DFT results

Sr2AgGa3Al4 (P-4m2, tetragonal), Li-on-Ag substitution, on 1 of 4 sublattice sites
functional: DFT (r2SCAN)
ΔE_sub: 0.2 eV

Hf9TiIn2 (P4/mmm, tetragonal), Ta-on-Hf substitution (site 2 of 4), on 1 of 18 sublattice sites
functional: MS-PBEl
ΔE_sub: 0.5 eV